{"compound": "PuCdSb2", "space_group": "P4/nmm", "method": "r²SCAN+rVV10", "states at the Fermi level [per eV per atom]": 0.57}
{"compound": "BaP2TeO8", "space_group": "C2/m", "method": "r²SCAN with spin–orbit coupling", "valence spin splitting [meV]": 0.00, "valence spin splitting coefficient α [eV Å]": 0.00, "conduction spin splitting [meV]": 0.00, "conduction spin splitting coefficient α [eV Å]": 0.00}
{"compound": "LaAg2SnGe", "space_group": "I4mm", "method": "DFT (r2SCAN)", "formation energy [eV/atom]": -0.48}
{"compound": "BaZn2(AsO4)2", "space_group": "P21/c", "method": "r²SCAN with spin–orbit coupling", "r2SCAN gap with the coupling [eV]": 3.88}
{"compound": "Y2Ag3", "space_group": "I4/mmm", "method": "DFT (r2SCAN)", "electrons per atom (filled shells, Y 4d)": 2.2, "band centre from the Fermi level (filled shells, Y 4d) [eV]": -2.01, "electrons per atom (filled shells, Ag 4d)": 9.7, "band centre from the Fermi level (filled shells, Ag 4d) [eV]": -5.18}
{"compound": "K3CoCl5", "space_group": "I4/mcm", "method": "r²SCAN+U+rVV10 shifted to the HSE06 gap", "refractive index at long wavelengths": 1.63, "electronic permittivity": 2.67, "refractive index at 589 nm": 1.66, "birefringence at long wavelengths": 0.011, "birefringence at 589 nm": 0.013, "Abbe number": 44}
{"compound": "LaMg2CrH8", "space_group": "P-3m1", "method": "DFT (r2SCAN)", "hole mass (in the ab plane) [m_e]": 1.5}
{"compound": "V3Rh3Ir2", "space_group": "Immm", "method": "DFT (r2SCAN)", "magnetic moment [μB/atom]": 0.23}
{"compound": "PaZrN3", "space_group": "C2/m", "method": "DFT (r2SCAN)", "hole mass (along b) [m_e]": 0.97, "hole mass (normal to the bc plane) [m_e]": 2.2, "hole mass (along c) [m_e]": 7.9}
{"compound": "HfPt8Cu2", "space_group": "C2/m", "method": "DFT (r2SCAN)", "unscreened plasma energy of free electrons [eV]": 2.97, "least unscreened plasma energy over polarisations [eV]": 2.82, "plasmonic quality −ε1/ε2 at 633 nm": 0.46, "sunlight absorbed by an opaque piece [%]": 33, "daylight through a 10 nm film [%]": 19, "width of hyperbolic range [eV]": 0.00}
{"compound": "HgSn3SbP", "space_group": "P21/m", "method": "r²SCAN+rVV10", "plasma frequency [eV]": 3.70, "rms Fermi velocity [×10⁵ m/s]": 6.83, "resistivity times mean free path [×10⁻¹⁶ Ω m²]": 26.8, "lowest plasma frequency [eV]": 3.05, "highest plasma frequency [eV]": 4.08, "resistivity times mean free path along best axis [×10⁻¹⁶ Ω m²]": 22.2}
{"compound": "C12H18S6", "space_group": "R-3", "method": "r²SCAN with spin–orbit coupling", "valence spin splitting [meV]": 0.00, "valence spin splitting coefficient α [eV Å]": 0.00, "conduction spin splitting [meV]": 0.00, "conduction spin splitting coefficient α [eV Å]": 0.00}
{"compound": "LaCrFeC2", "space_group": "I-4m2", "method": "DFT (r2SCAN)", "nearest neighbours (Cr–C) [Å]": 1.99, "nearest neighbours (Fe–C) [Å]": 1.99, "nearest neighbours (La–C) [Å]": 2.99}
{"compound": "SrRhCd2", "space_group": "Cmcm", "method": "DFT (r2SCAN)", "resistivity times mean free path along worst axis [×10⁻¹⁶ Ω m²]": 30.3}
{"compound": "Hf2RuPdSb2", "space_group": "I-42d", "method": "DFT (r2SCAN)", "calculated band gap [eV]": 0.92}
{"compound": "C10H10CdCl4N2", "space_group": "C2/c", "method": "r²SCAN+rVV10", "hole mass (along b) [m_e]": 10, "hole mass (at 9° from c) [m_e]": 17}